Simulation summary

Crystal  Symmetry  Case  Theory  BEEF-vdW ensemble standard deviation of the CO adsorption energy [eV]
tetragonal Mo2AlB2 (001)  I-4m2, no. 119  slab: large  the study of adsorption in BEEF-vdW (on RPBE's structures)  0.32
rhombohedral Ti3P4 (0001)  R-3m, no. 166  slab: large  the study of adsorption in BEEF-vdW (on RPBE's structures)  0.16
orthorhombic CsRuIr3As4 (100)  Pma2, no. 28  slab: large  the study of adsorption in BEEF-vdW (on RPBE's structures)  0.13
KTi4O4N2  P21/m  (001) surface, slab: large  the study of adsorption in BEEF-vdW (on RPBE's structures)  0.09
Rh3InAl2  P4/mmm  (001) surface  the study of adsorption in BEEF-vdW (on RPBE's structures)  0.21
orthorhombic ZrTaBC (010)  Cmcm, no. 63  slab: large  the study of adsorption in BEEF-vdW (on RPBE's structures)  0.31
tetragonal CsRuIrAs2 (001)  I-4m2, no. 119  slab: large  the study of adsorption in BEEF-vdW (on RPBE's structures)  0.12